At the DFT (PBE) level, Al3PAs2 in Imm2 (at 6 GPa) shows a lowest optical phonon at the zone centre (negative if imaginary) of 86.62 cm⁻¹. At the EAM (force field) level, B11 ZrAg in P4/nmm (-1% biaxial strain in the (100) plane) shows a lowest optical phonon at the zone centre (negative if imaginary) of 115.3 cm⁻¹.